Computed values

We ran r2SCAN with a full core hole on an O atom (neighbours Zn at 1.98 Å (which has 4 O), Zn at 1.99 Å (4 O), Zn at 2.00 Å (4 O), Zn at 2.06 Å (4 O)) in amorphous In-Zn oxide (In:Zn = 1:5) (defect-free, quenched sample 1, 1 eV broadening, energy scale calibrated to ZnO's measured peak) (remark: not checked against measurements; a learned potential made the glass) and found that its peak cross-section of the O K-edge absorption (1st of 3 peaks) is 1.29 Mb, its peak cross-section of the O K-edge absorption (2nd of 3 peaks) is 0.55 Mb and its peak cross-section of the O K-edge absorption (3rd of 3 peaks) is 0.40 Mb.
When an O atom (neighbours Ga at 1.84 Å (which has 4 O), Zn at 2.00 Å (4 O), In at 2.07 Å (6 O)) in amorphous multicomponent oxide with In, Ga and Zn cations in a mole ratio of 1:2:1 (melt-quench model no. 6, without defects, 1 eV smearing, energy calibration from the experimental ZnO peak position) is calculated with LAK with a full core hole on r2SCAN geometries (remark: not checked against measurements; a learned potential made the glass), the peak cross-section of the O K-edge absorption (1st of 3 peaks) is 0.97 Mb, the peak cross-section of the O K-edge absorption (2nd of 3 peaks) is 0.58 Mb and the peak cross-section of the O K-edge absorption (3rd of 3 peaks) is 0.39 Mb.